First-principles data

PBEsol+D3(BJ) gives the (100) facet of KP (potassium phosphide) in No. 19 (9.0 Å thick film) (remark: doubtful: it includes the strain energy of another functional's geometry) a surface energy of 0.6 J/m2.

r2SCAN gives the (010) facet of Ni5In3Sn2 intermetallic in No. 63 (12.7 Å thick film) a surface energy of 1.3 J/m2.

PET-OMat-S (machine-learned potential) gives the (100) surface of SnHg3S4 in I-42m (12.0 Å film) a surface energy of 0.1 J/m2.

PET-MAD-S 1.6 (machine-learned potential) predicts that the (010) surface of V7Ru5 in Cmmm (18.9 Å film) has a surface energy of 2.5 J/m2.

PET-MAD-S 1.6 (machine-learned potential) predicts that the (10-11) facet of Sr4HgPb2 intermetallic in No. 166 (9.6 Å thick film) has a surface energy of 0.8 J/m2.

HISS gives the (101) surface of Ti3Ru2Pt in P4/mmm (8.8 Å film) (remark: doubtful: it includes the strain energy of another functional's geometry) a surface energy of 2.7 J/m2.

PET-OMAD-S (machine-learned potential) predicts that the (100) facet of Sr2Pd2Ga intermetallic in No. 43 (5.1 Å thick film) has a surface energy of 0.8 J/m2.

PBEsol predicts that the (100) surface of Sr2ZnPAs in P21/m (7.0 Å film) has a surface energy of 0.4 J/m2.

r2SCAN predicts that the (10-10) facet of TiNbSi (titanium niobium silicide) in No. 189 (11.7 Å thick film) has a surface energy of 2.6 J/m2.

LDA predicts that the (110) facet of AuSnInSe3 (gold tin indium selenide) in No. 63 (11.5 Å thick film) (remark: doubtful: it includes the strain energy of another functional's geometry) has a surface energy of 0.6 J/m2.

WC predicts that the (001) facet of Ti3W intermetallic in No. 63 (8.8 Å thick film) (remark: doubtful: it includes the strain energy of another functional's geometry) has a surface energy of 2.3 J/m2.

PBEsol gives the (311) facet of CaF2-type NiSi2 (4.9 Å thick film) a surface energy of 1.7 J/m2.

PBEsol predicts that the (010) facet of CaLa2Ni4Ga2 intermetallic in No. 12 (4.1 Å thick film) has a surface energy of 1.2 J/m2.

r2SCAN predicts that the (100) facet of CuBiS2 (copper bismuth sulfide) in No. 43 (7.6 Å thick film) has a surface energy of 0.2 J/m2.

PBEsol predicts that the (11-20) surface of SrFeO6I in P312 (5.2 Å film) (remark: not the ground state; doubtful) has a surface energy of 0.3 J/m2.

r2SCAN+SOC gives the (110) facet of MnAgAl2 intermetallic in No. 123 (3.9 Å thick film) a surface energy of 1.3 J/m2.

r2SCAN+D3(BJ) predicts that the (100) surface of AgCu in P4/nmm (8.5 Å film) (remark: doubtful: it includes the strain energy of another functional's geometry) has a surface energy of 1.7 J/m2.

PBEsol predicts that the (10-11) facet of In2Te3 (indium telluride) in No. 167 (9.2 Å thick film) has a surface energy of 0.1 J/m2.

PET-OMAD-S (machine-learned potential) gives the (101) surface of Sr3Mg2 in P4/mmm (12.3 Å film) a surface energy of 0.5 J/m2.

HSE06 gives the (010) facet of BaCu2P4 (barium copper phosphide) in No. 70 (10.0 Å thick film) (remark: doubtful: it includes the strain energy of another functional's geometry) a surface energy of 0.7 J/m2.

PBEsol predicts that the (100) facet of V5GaAl2 intermetallic in No. 139 (7.3 Å thick film) has a surface energy of 2.1 J/m2.

PBEsol gives the (11-20) surface of CaCu2As2 in P-3m1 (4.0 Å film) a surface energy of 0.7 J/m2.

HSE06 gives the (10-10) facet of Sc3NiAu2 intermetallic in No. 164 (12.1 Å thick film) (remark: doubtful: it includes the strain energy of another functional's geometry) a surface energy of 1.4 J/m2.

MACE-MPA-0 (machine-learned potential) gives the (110) facet of KCuH2 (potassium copper hydride) in No. 12 (12.5 Å thick film) (remark: doubtful) a surface energy of 0.4 J/m2.

WC gives the (11-20) surface of SrAuAs in P-6m2 (4.4 Å film) (remark: doubtful: it includes the strain energy of another functional's geometry) a surface energy of 1.0 J/m2.

vdW-DF-cx predicts that the (100) facet of LaPdGeN in No. 129 (5.9 Å thick film) (remark: doubtful: it includes the strain energy of another functional's geometry) has a surface energy of 1.4 J/m2.

HSE06 gives the (11-20) facet of CaIrGaAl intermetallic in No. 160 (4.3 Å thick film) (remark: doubtful: it includes the strain energy of another functional's geometry) a surface energy of 1.2 J/m2.

optB88-vdW predicts that the (001) surface of YAgSe2 in P212121 (6.8 Å film) (remark: doubtful: it includes the strain energy of another functional's geometry) has a surface energy of 0.6 J/m2.

r2SCAN+SOC predicts that the (110) facet of Sc4Te4Se in No. 12 (15.1 Å thick film) (remark: doubtful: it includes the strain energy of another functional's geometry) has a surface energy of 1.0 J/m2.

r2SCAN+rVV10 gives the (11-20) facet of PbSnO3 (lead tin oxide) in No. 148 (10.9 Å thick film) a surface energy of 0.9 J/m2.

r2SCAN gives the (110) facet of Sc3TiIr4 intermetallic in No. 123 (6.6 Å thick film) a surface energy of 2.0 J/m2.

PET-MAD-S 1.6 (machine-learned potential) gives the (110) facet of Hf4CN in No. 109 (5.3 Å thick film) a surface energy of 2.6 J/m2.